Crystal  Space group  Method  Result
Ni3CoO4  I4/mmm  HSE06 hybrid DFT  Young's modulus in HSE06 257 GPa; shear modulus in HSE06 100 GPa; bulk modulus 206 GPa
MgBe$_{3}$TiB$_{3}$P$_{3}$O$_{18}$  P$\bar{6}$c2  HSE06 hybrid DFT  Young's modulus in HSE06 197 GPa; shear modulus in HSE06 77 GPa; bulk modulus in HSE06 153 GPa; Young's modulus over density 72.8 GPa cm³/g